DFT results

Calculations on SnGeSeTe in P2_1/m with r²SCAN+rVV10 (remark: without LO-TO splitting) yield a highest zone-center phonon of 206 cm-1.
With r2SCAN, we obtain for Al3P2Sb in I-4m2 (under biaxial strain of -2% in the (001) plane) a lattice constant a of 3.954 Å, a lattice constant c of 17.43 Å, a density of 3.225 g/cm³, a mean distance to the nearest neighbour of 2.422 Å, a shortest distance from Sb to its first shell of neighbours of 2.593 Å and a longest distance from Sb to its first shell of neighbours of 2.593 Å.
With LDA, we obtain for NaAsS2 in R-3m (remark: doubtful) a hole mass (harmonic mean over directions) of 0.846 m_e.
Calculations on RhCu2In in Cmmm with HISS yield a volume of 14.3 Å³/atom.
Calculations on MgZn2In2O6 in R3m with LDA yield an electron effective mass of 0.19 m_e.
With vdW-DF-cx, we obtain for Hf2S3Se in Pm a volume of 22.7 Å³/atom.
Calculations on PtCuAl6 in P4/mmm with MACE-MPA-0 (machine-learned potential) yield a bulk modulus of 113 GPa.
With PBEsol+D3(BJ), we obtain for BaSnN2 in I-42d (remark: doubtful: it includes the strain energy of another functional's geometry) a formation energy of -0.55 eV/atom.